When subsurface sulfur occupying an interstitial position in Al-terminated theta-CuAl2(001) (1.4 S atoms/nm², most stable site 2.15 to 5 Å deep) is calculated with RPBE on rescaled rev-vdW-DF2 geometries (remark: the same calculation in rev-vdW-DF2 missed its lab check on pure metals), the absorption energy (S taken from gaseous H2S minus H2, negative if exothermic) is 1.31 eV and the energy relative to S on the surface is 3.19 eV.
When subsurface interstitial C under the Ru(0001) surface (1.7 C atoms/nm², most stable site up to 2.15 Å deep) is calculated with RPBE on rescaled rev-vdW-DF2 geometries (remark: the same calculation in rev-vdW-DF2 missed its lab check on pure metals), the absorption energy (C taken from gaseous CH4 minus 2 H2, negative if exothermic) is 2.64 eV and the energy relative to C on the surface is 1.21 eV.